## BH2Cl/W(110)
rev-vdW-DF2 results
remark: this method missed its lab check
adsorption energy (negative if bound): -2.87 eV
formation energy (against BH3(g), HCl(g) and H2(g)): -3.82 eV

## HfCl4 on an unpassivated rutile SnO2(110) surface, undissociated, 0.78 molecules/nm²
RPBE-D3//r²SCAN+rVV10 results
remark: not checked against measurements; partly dissociated, with a bond stretched by over 18%; depends on the slab's thickness; at best metastable, as a reacted form is lower in r2SCAN+rVV10
adsorption energy (negative if bound): -2.39 eV